First-principles data

near-interface Si dangling bond with two O and one Si back-bonds at SiO2 on Si(111), 1.4 Å into the amorphous SiO2 from interface 1, total charge 0, reaction: Si• + HF → Si-F + H / LC-ωPBE (remark: one path at one site in one model; not checked against measurements) / reaction energy from separated reactants to separated products: -0.76 eV